Simulation summary

1. CsCl-type ScRu, zirconium substituting for scandium, 1/16 substitution: r²SCAN substitution energy -0.6 eV
2. Mg3Au2Zn (P4/mmm): HSE06 density of states within about 0.2 eV of the Fermi level 0.283 states/eV per atom
3. YZn2Ge2(001) slab (Cmcm), thickness t = 7.9 Å: HSE06 (remark: doubtful: it includes the strain energy of another functional's geometry) surface energy 1.1 J/m2
4. Ba8Pd3P (R-3m): rev-vdW-DF2 density of states within about 0.4 eV of the Fermi level 0.741 states/eV per atom
5. L12 Fe3Al (Pm-3m), Pd substituting for Fe, 8.33% Pd: r²SCAN mean distance from the doped site to its 12 nearest neighbours 2.633 Å, change in volume per atom 2.545 %
6. AuCu5Zn2 (Pbam), platinum substituting for gold, 1/4 substitution: HSE06 substitution energy -0.9 eV
7. YbZnSn(10-10) slab (P6_3mc), thickness t = 11.9 Å: PBEsol surface energy 1.3 J/m2
8. HgZn4SeTe4 (Cm): HSE06 energy of formation -0.6 eV/atom
9. Cs3TaO4 (I-42m), (100) surface, 6.1 Å film: HSE06 electron affinity 0.8 eV
10. TaNbNiSi2 (Cm): MACE-MPA-0 (machine-learned potential) elastic Debye temperature 513.3 K
11. CaMo2O4 (Imma), Cr substituting for Mo, 1 in 8: HSE06 substitution energy -1.6 eV
12. Ti3Nb2W2N7 (P3m1), tantalum substituting for niobium (site 1 of 2), 25% Ta substitution: r²SCAN density of states within about 0.4 eV of the Fermi level 0.355 states/eV per atom
13. HfMoGe(001) slab (Pnma), thickness t = 8.3 Å: PET-OMat-S (machine-learned potential) surface energy 2.1 J/m2
14. MgMnSi (P4/nmm), neutral Si vacancy, 24-atom cell: PBEsol density of states within about 0.4 eV of the Fermi level 0.591 states/eV per atom, spin polarisation near the Fermi level -14.86 %, net spin moment of the cell 15.85 μB, largest spin moment on one atom 2.354 μB
15. MnAgIn2SeS3 (Cm): PBEsol net moment 0.5 μB/atom
16. SrPdZnGe2 (I-4m2): r²SCAN density of states within about 0.4 eV of the Fermi level 0.318 states/eV per atom